Calculated properties

## tetragonal Ta2MoSi2 in #127
vdW-DF-C09 results
atomic volume: 15.2 Å³ per atom

## tetragonal ordered Cd0.25Zn0.75Se in #115
DFT-LDA results
atomic volume: 23.0 Å³ per atom

## monoclinic LiSeAsS in #6
vdW-DF2 results
CBM effective mass: 0.27 m0

## monoclinic Li2HgSnSeTe3 in #8, uniaxial strain ε = +2.4% along [010]
HSE06 hybrid DFT results
atomic volume: 31.3 Å³ per atom